compound, system, method, remark, result
amorphous In-Zn-O with In:Zn = 2:1, "In atom (bonded to 6 O; 3.05 Å from the defect) at interstitial H (charge -1; as H on metal; nearest metals In at 2.0 Å, In at 2.1 Å, In at 2.8 Å, In at 3.0 Å and Zn at 3.0 Å)", DFT-r2SCAN, "such values missed their lab check, which had only other elements; a learned potential made the glass; usually not the lowest form at this charge; includes a lasting rearrangement of the glass", ¹¹⁵In quadrupolar coupling constant C_Q 99 MHz; ηQ 0.09
amorphous In-Zn oxide (In:Zn = 5:1), "In atom (bonded to 5 O; 3.94 Å from the defect) at an O vacancy holding two H (charge +2; as one H on metal and a hydroxyl; the missing O was bonded to 3 In; nearest metals In at 1.9 Å, In at 2.2 Å, In at 2.7 Å, In at 3.1 Å and In at 3.3 Å)", LAK on r2SCAN geometries, "such values missed their lab check, which had only other elements; a learned potential made the glass", ¹¹⁵In quadrupolar coupling constant C_Q -187 MHz